| Crystal | Space group | Case | Method | Result |
|---|---|---|---|---|
| PtEr2BaO5 | Pnma | temperature: 300 | r2SCAN | κph ∥ c (300 K, BTE, r2SCAN) 1.44 W/(m K) |
| K2TiCdSi2 | P-4m2 | - | r2SCANh | magnetization M 0.0 μB per atom |
| SnAu2CdSe4 | C2/c | - | r2SCAN | shear elastic modulus 10 GPa; Young's modulus E 28 GPa |
| RbSnBi | C2221 | - | r2SCAN | magnetization M 0.0 μB per atom |